At the r²SCAN molecular dynamics level, one impact of a neutral 25 eV Ar atom on Si(100)-(2×1), with one H on each dimer atom, after adding 5.1 HF per nm² (θ = 0°, aim point 0.1 Å from the topmost Si atom, impact parameters 1.17 Å to H at 1.0 Å above the top and 1.29 Å to H at 0.5 Å above the top, T = 0 K, depth positive below the host's topmost atom and negative above) (remark: one trajectory, not a mean) shows a distance from the projectile to its nearest atom (at 1.2 fs) of 3.01 Å, a distance from the projectile to its nearest atom (at 7.1 fs) of 2.45 Å, a distance from the projectile to its nearest atom (at 13.1 fs) of 2.07 Å, a distance from the projectile to its nearest atom (at 19.1 fs) of 1.91 Å, a distance from the projectile to its nearest atom (at 25.9 fs) of 1.55 Å and a distance from the projectile to its nearest atom (at 27.2 fs) of 1.56 Å. At the r²SCAN molecular dynamics level, one impact of a neutral 25 eV Ar atom on β-Si3N4(0001) carrying 6.0 NH2 and 6.0 NH per nm² and 5.3 nm⁻² of added HCl (θ = 0°, aim point 0.1 Å from the topmost Si atom, impact parameters 1.22 Å to H at 4.1 Å above the top and 0.33 Å to H at 3.1 Å above the top, T = 0 K, depth positive below the host's topmost atom and negative above) (remark: one trajectory, not a mean) shows a distance from the projectile to its nearest atom (at 1.2 fs) of 2.98 Å, a distance from the projectile to its nearest atom (at 7.1 fs) of 2.40 Å, a distance from the projectile to its nearest atom (at 13 fs) of 1.90 Å, a distance from the projectile to its nearest atom (at 19 fs) of 1.73 Å, a distance from the projectile to its nearest atom (at 24 fs) of 1.65 Å and a distance from the projectile to its nearest atom (at 26.5 fs) of 1.71 Å.